We ran SCAN+rVV10 on Bi1 O3 Ti1 in R-3c and found that its heat of formation is -2.24 eV atom⁻¹.